Calculated properties

We ran r2SCAN on P₃S₂SbSc₆ (space group C2/m, #12) and found that its Sc 3d PDOS at E_F (states/eV/Sc atom) is 0.52, its Sb 5s PDOS at E_F (states/eV/Sb atom) is 0.002, its Sb 5p PDOS at E_F (states/eV/Sb atom) is 0.13, its P 3p PDOS at E_F (states/eV/P atom) is 0.061 and its S 3p PDOS at E_F (states/eV/S atom) is 0.057.
When Na4UTe5 (space group I4/m) is calculated with r²SCAN+rVV10, the U 6d PDOS at E_F (states/eV/U atom) is 0.028, the U 5f PDOS at E_F (states/eV/U atom) is 0.16, the Te 5s PDOS at E_F (states/eV/Te atom) is 0.001 and the Te 5p PDOS at E_F (states/eV/Te atom) is 0.87.